{"formula": "tetragonal Li4VH4", "sg": "I4/m", "xc": "optB88-vdW", "remark": "not the ground state", "magnetization M [μB per atom]": 0.33}
{"formula": "orthorhombic VSnO4", "sg": "Cmmm", "case": "sheared by +2.4% between the [100] and [001] axes", "xc": "AM05", "magnetization M [μB per atom]": 0.17}